compound  symmetry  case  functional  result  experiment
HgTe  P3221  Co substituting for Hg, 8.33% Co  DFT (r2SCAN)  calculated maximum gap around the Fermi energy 0.697 eV; calculated ε(lowest unoccupied) − ε(highest occupied) 0.697 eV  undoped HgTe (F-43m): band gap 0.0 eV (300 K)
MgPd6Zn5  Cmmm  neutral Zn vacancy (site 3 of 3), 36-atom cell  HSEsol  density of electronic states g(E) within roughly 0.4 eV on either side of the Fermi level 0.188 states/eV per atom  -